Simulation summary

Within HSE06+D3, monoclinic Hf$_{4}$S$_{5}$SeTe$_{2}$ (Pm) is found to have an average volume per atom of 26 A^3/atom.

Within ωB97X, triclinic Cd$_{3}$HgS$_{4}$ (P1) is found to have a computed widest band gap in the vicinity of the Fermi level of 6.056 eV and a computed E$_{LUMO}$ − E$_{HOMO}$ of 6.056 eV.

The (110) surface of Zr5MoRh4 (P4/mmm) (4.7 Å film) was studied in vdW-DF2, where its computed VBM–CBM gap equals 0.0 eV.

Within r2SCAN meta-GGA, a neutral V$_{Hg}$ center (next to 4 Se) in rhombohedral CdHg$_{3}$Se$_{2}$Te$_{2}$ (R3m) (32-atom cell, from the pure elements) is found to have a ΔE$_{f}$ of 1.8 eV.

trigonal Ti$_{3}$Cr$_{3}$CN$_{5}$ (P3m1) was studied in r2SCAN+rVV10 (remark: not the ground state), where its mean density of states in a window of roughly ±0.4 eV centred on E$_{F}$ equals 0.368 states/eV per atom, its spin polarization around the Fermi energy equals 37.44 % and its maximum atom-resolved spin moment equals 2.584 μ_B.

Within r2SCAN meta-GGA, a neutral Hg$_{Cd}$ center (site 3 of 3) in monoclinic Cd$_{3}$HgSe$_{2}$Te$_{2}$ (Pm) (32-atom cell) is found to have an average outward movement of the atoms coordinating the defect site of 0.012 Å and a largest displacement magnitude among host-lattice atoms of 0.025 Å.

Mn substituting for Co (3-fold site) in Co2AgAl4 (R3m) (1 in 8) was studied in DFT (PBEsol), where its mean density of states in a window of roughly ±0.4 eV centred on E$_{F}$ equals 0.632 states/eV per atom, its spin polarization around the Fermi energy equals -7.83 % and its maximum atom-resolved spin moment equals 3.134 μ_B.

Within DFT (PBEsol), a neutral Cr-on-Ni antisite (site 3 of 4) in CrNi9Cu2 (P4/mmm) (48-atom cell, from the pure elements) is found to have a ΔE$_{f}$ of 0.3 eV.

Within DFT (PBEsol), Cu2CdHfS4 (Fmm2) (remark: doubtful: it relaxed to a cell whose proportions differ from the given one's by over 8%) is found to have an average volume per atom of 20 A^3/atom.

Within r2SCAN0, a Te$_{Cl}$ center in tetragonal LiAgCl$_{2}$ (P$\bar{4}$m2) (1 in 16) (remark: doubtful) is found to have a computed widest band gap in the vicinity of the Fermi level of 2.471 eV.

A (11$\bar{2}$0)-cut slab of Ta$_{3}$TiC$_{4}$ (about 8 Å thick ({110} on the underlying cubic axes), with W for the outermost Ta) was studied in HSE06 hybrid DFT, where its vacuum work function equals 4.5 eV.

A neutral V$_{Nb}$ center in tetragonal NbCo$_{4}$Al$_{5}$ (P4/mmm) (40-atom cell, from the pure elements) was studied in r2SCAN meta-GGA, where its ΔE$_{f}$ equals 1.9 eV.

Within HSE06 hybrid DFT, a Te$_{P}$ center (site 2 of 3) in monoclinic GaAlNP (Cm) (1 in 9) is found to have a computed widest band gap in the vicinity of the Fermi level of 0.618 eV and a computed E$_{LUMO}$ − E$_{HOMO}$ of 0.000 eV.

A neutral Ne$_{i}$ center in tetragonal Mg$_{6}$In$_{2}$N (P4/mmm) (36-atom cell) was studied in r2SCAN+D3(BJ), where its mean density of states in a window of roughly ±0.4 eV centred on E$_{F}$ equals 0.293 states/eV per atom.

A neutral Ca vacancy (site 2 of 2) in Ca2MnTaO6 (P21/m) (40-atom cell, from the pure elements) was studied in DFT (PBEsol), where its ΔE$_{f}$ equals 5.0 eV.

Within AM05, a (110) slab of tetragonal ZrGeO$_{4}$ (I4$_{1}$/amd) (9.5 Å film) is found to have an EA of 3.8 eV.

Within r2SCAN meta-GGA, orthorhombic Ga$_{5}$Al$_{2}$As$_{3}$Sb$_{4}$ (Imm2) is found to have a lattice constant a of 4.212 Å, a cell parameter along the b axis of 29.53 Å and a unit-cell edge length c of 5.918 Å.

An Al$_{Ga}$ center (12-fold site) in tetragonal AgGa$_{6}$ (P4/mmm) (1 in 24) was studied in r2SCAN+SOC, where its energy of substitution equals -0.1 eV.

Within vdW-DF3-opt2, a (110) slab of tetragonal TiRhCu (I4mm) (4.4 Å film) is found to have a mean density of states in a window of roughly ±0.2 eV centred on E$_{F}$ of 0.985 states/eV per atom.

A neutral Ni$_{Mg}$ center (14-fold site) in rhombohedral Mg$_{3}$Ni$_{2}$In$_{2}$ (R$\bar{3}$m) (28-atom cell) was studied in r2SCAN meta-GGA, where its mean density of states in a window of roughly ±0.4 eV centred on E$_{F}$ equals 0.357 states/eV per atom.

Within rVV10, monoclinic Tl$_{3}$Al$_{2}$GaSe$_{4}$Te$_{2}$ (Cm) is found to have an average volume per atom of 31 A^3/atom.

Within MACE-MPA-0+D3(BJ) (machine-learned potential), a Nb$_{Hg}$ center in cinnabar-type HgSe (P3$_{2}$21) (1 in 12) is found to have an energy of substitution of -0.2 eV.

Within r2SCAN meta-GGA, a (100) slab of tetragonal La$_{4}$CoTe$_{2}$ (I4/mmm) (12.1 Å film) is found to have a surface energy of 0.6 J m⁻².

The (110) surface of Zr2Pt2AlBi (I-42d) (8.9 Å film) was studied in HSE06 hybrid DFT (remark: doubtful: it includes the strain energy of another functional's geometry), where its surface energy equals 1.8 J m⁻².